{"formula": "(101)-oriented tetragonal CaCu₄Zn₂ surface", "sg": "I4/mmm, no. 139", "case": "7.8-Å-thick slab", "xc": "r2SCAN+D4", "surface energy [J/m²]": 1.59}
{"formula": "Mn2Al", "sg": "I4/mmm", "case": "(101) surface, 10.5 Å film", "xc": "DFT-HSE06", "remark": "doubtful: it includes the strain energy of another functional's geometry", "surface energy [J/m²]": 2.96}
{"formula": "(001)-oriented monoclinic VFe₂Pt₂ surface", "sg": "C2/m, no. 12", "case": "8.5-Å-thick slab", "xc": "DFT-r2SCAN", "remark": "doubtful: it includes the strain energy of another functional's geometry", "surface energy [J/m²]": 2.27}
{"formula": "(100)-oriented tetragonal GdCr₂Si₂ surface", "sg": "I4/mmm, no. 139", "case": "3.8-Å-thick slab", "xc": "DFT-r2SCAN", "remark": "doubtful", "surface energy [J/m²]": 1.64}
{"formula": "(100)-oriented tetragonal Ag₄Cu surface", "sg": "P4/nmm, no. 129", "case": "4.3-Å-thick slab", "xc": "MEAM (force field)", "remark": "doubtful: the cell's symmetry or starting geometry may have kept it from a lower structure", "surface energy [J/m²]": 0.99}
{"formula": "(001)-oriented orthorhombic WHg₂TlF₆ surface", "sg": "Immm, no. 71", "case": "9.7-Å-thick slab", "xc": "DFT-HSE06", "remark": "doubtful: it includes the strain energy of another functional's geometry", "surface energy [J/m²]": 0.01}
{"formula": "(110)-oriented orthorhombic ordered Ga₀.₅In₀.₅As surface", "sg": "Pmc2₁, no. 26", "case": "10.7-Å-thick slab", "xc": "sX-LDA", "remark": "doubtful: it includes the strain energy of another functional's geometry", "surface energy [J/m²]": 0.61}
{"formula": "FeCoNi3", "sg": "Cmcm", "case": "(001) surface, 3.5 Å film", "xc": "MEAM (force field)", "surface energy [J/m²]": 2.03}
{"formula": "MoCr", "sg": "Fd-3m", "case": "(111) surface, 13.8 Å film", "xc": "DFT (LDA)", "remark": "doubtful: it includes the strain energy of another functional's geometry", "surface energy [J/m²]": 3.38}
{"formula": "(100)-oriented marcasite-type ruthenium dinitride surface", "case": "8.1-Å-thick slab", "xc": "TM", "remark": "doubtful: it includes the strain energy of another functional's geometry", "surface energy [J/m²]": 2.67}
{"formula": "(100)-oriented tetragonal Mn₂Ga₅ surface", "sg": "P4/mbm, no. 127", "case": "8.7-Å-thick slab", "xc": "SevenNet-0 (machine-learned potential)", "surface energy [J/m²]": 0.90}
{"formula": "LaAuZn2Si", "sg": "Imm2", "case": "(010) surface, 12.7 Å film", "xc": "SevenNet-0 (machine-learned potential)", "surface energy [J/m²]": 0.84}
{"formula": "(001)-oriented orthorhombic LuNiAl₂ surface", "sg": "Cmcm, no. 63", "case": "13.5-Å-thick slab", "xc": "DFT (LDA)", "remark": "doubtful: it includes the strain energy of another functional's geometry", "surface energy [J/m²]": 2.07}
{"formula": "(11-20)-oriented hexagonal ordered Sc₂In₀.₅Ga₀.₅N surface", "sg": "P-6m2, no. 187", "case": "4.8-Å-thick slab", "xc": "DFT-r2SCAN", "surface energy [J/m²]": 1.57}
{"formula": "BaScAs", "sg": "P4/nmm", "case": "(101) surface, 7.9 Å film", "xc": "BEEF-vdW", "remark": "doubtful: it includes the strain energy of another functional's geometry", "surface energy [J/m²]": 0.79}
{"formula": "(010)-oriented monoclinic AcCN₂F surface", "sg": "P2₁/m, no. 11", "case": "6.2-Å-thick slab", "xc": "HISS", "remark": "doubtful: it includes the strain energy of another functional's geometry", "surface energy [J/m²]": 0.74}
{"formula": "(110)-oriented orthorhombic InGaNAs surface", "sg": "Pmc2₁, no. 26", "case": "9.9-Å-thick slab", "xc": "DFT-r2SCAN", "surface energy [J/m²]": 0.69}
{"formula": "CrAl2", "sg": "I41/amd", "case": "(001) surface, 17.3 Å film", "xc": "HISS", "remark": "doubtful: it includes the strain energy of another functional's geometry", "surface energy [J/m²]": 1.12}
{"formula": "(11-20)-oriented rhombohedral SrIn₂P₂ surface", "sg": "R-3m, no. 166", "case": "8.2-Å-thick slab", "xc": "DFT-PBEsol", "surface energy [J/m²]": 0.78}
{"formula": "(110)-oriented tetragonal IrRh₂Pt surface", "sg": "P4/mmm, no. 123", "case": "3.8-Å-thick slab", "xc": "DFT-PBEsol", "surface energy [J/m²]": 2.82}
{"formula": "(100)-oriented tetragonal YNiP₂ surface", "sg": "I-4m2, no. 119", "case": "3.8-Å-thick slab", "xc": "DFT-r2SCAN", "surface energy [J/m²]": 1.30}
{"formula": "(100)-oriented orthorhombic Zr₃TaN₂ surface", "sg": "Cmcm, no. 63", "case": "11.4-Å-thick slab", "xc": "r2SCAN+D3(BJ)-ATM", "surface energy [J/m²]": 2.62}
{"formula": "(010)-oriented orthorhombic ZnGaNO surface", "sg": "Pmc2₁, no. 26", "case": "11.2-Å-thick slab", "xc": "HSE12s", "remark": "doubtful: it includes the strain energy of another functional's geometry", "surface energy [J/m²]": 1.48}
{"formula": "LaYNi2Ge4", "sg": "Amm2", "case": "(110) surface, 5.9 Å film", "xc": "MS-B86bl", "remark": "doubtful: it includes the strain energy of another functional's geometry", "surface energy [J/m²]": 1.17}
{"formula": "(100)-oriented orthorhombic Cd₂OSe surface", "sg": "Pnma, no. 62", "case": "15.0-Å-thick slab", "xc": "PBEsol+D3", "remark": "doubtful: it includes the strain energy of another functional's geometry", "surface energy [J/m²]": 0.75}
{"formula": "(110)-oriented tetragonal YHf₄Ru₅ surface", "sg": "P4/mmm, no. 123", "case": "9.1-Å-thick slab", "xc": "r2SCAN+SOC", "remark": "doubtful: it includes the strain energy of another functional's geometry", "surface energy [J/m²]": 2.38}
{"formula": "SrO2", "sg": "Immm", "case": "(100) surface, 10.5 Å film", "xc": "DFT-r2SCAN", "surface energy [J/m²]": 0.90}
{"formula": "(110)-oriented tetragonal Y₅ScAl₄ surface", "sg": "P4/mmm, no. 123", "case": "7.5-Å-thick slab", "xc": "DFT-HSE06", "remark": "doubtful: it includes the strain energy of another functional's geometry", "surface energy [J/m²]": 1.21}
{"formula": "(110)-oriented cubic MgCuP surface", "sg": "F-43m, no. 216", "case": "6.1-Å-thick slab", "xc": "DFT-PBEsol", "surface energy [J/m²]": 0.87}
{"formula": "(010)-oriented orthorhombic ordered Sc₀.₈Ga₀.₂N surface", "sg": "Immm, no. 71", "case": "6.7-Å-thick slab", "xc": "DFT-r2SCAN", "surface energy [J/m²]": 1.24}
{"formula": "TaPt", "sg": "Pmma", "case": "(100) surface, 16.1 Å film", "xc": "DFT-r2SCAN", "surface energy [J/m²]": 2.38}
{"formula": "Al2CS", "sg": "I-42d", "case": "(110) surface, 10.6 Å film", "xc": "DFT-PBEsol", "surface energy [J/m²]": 1.60}